Computed values

Q: What does DFT-r2SCAN give for the palladium gallium oxide Pd5Ga4O16 (space group C2/m, no. 12)?
A: The density is 5.30 g/cm³, the energy above competing phases is 19 meV/atom and the cohesive energy is 4.18 eV/atom.

Q: What does r2SCAN+rVV10 give for Na3W2O7 (space group P21/c)?
A: The density is 6.36 g/cm³, the energy above competing phases is 41 meV/atom, the cohesive energy is 5.65 eV/atom and the states at Fermi level is 0.13 per eV per atom.

Task: estimate the DFT-r2SCAN result for Ti2NbC3 (space group P63/mmc).
Answer: density 5.92 g/cm³, cohesive energy 7.29 eV/atom and states at Fermi level 0.388 per eV per atom

Task: estimate the DFT-r2SCAN result for Mg2ZnIn2GaAs3Se3 (space group Pmm2, no. 25).
Answer: density 4.68 g/cm³, energy above competing phases 52 meV/atom and cohesive energy 3.18 eV/atom

Task: estimate the r2SCAN+rVV10 result for Pb3Se2S (space group P6_3/mmc, no. 194).
Answer: density 7.97 g/cm³, energy above competing phases 32 meV/atom and cohesive energy 3.60 eV/atom

Task: estimate the DFT-r2SCAN result for Li2C6H2O4·2H2O (space group C2/m, no. 12).
Answer: density 1.74 g/cm³, energy above competing phases 170 meV/atom and cohesive energy 4.90 eV/atom

Q: What does DFT-r2SCAN give for titanium nitride bromide (TiNBr) (space group P4/nmm, no. 129)?
A: The density is 3.64 g/cm³, the energy above competing phases is 39 meV/atom and the cohesive energy is 5.18 eV/atom.

Q: What does DFT-r2SCAN give for the K-Ag-Au compound KAg3Au2 (space group Cmmm, no. 65)?
A: The density is 9.73 g/cm³, the cohesive energy is 2.85 eV/atom and the states at Fermi level is 0.248 per eV per atom.